r2SCAN meta-GGA gives ZrTaSi [Pnma] a colour CIELAB (L*) of 76, a colour CIELAB (a*) of 0.00, a colour CIELAB (b*) of 4 and a colour CIELAB (C*) of 4.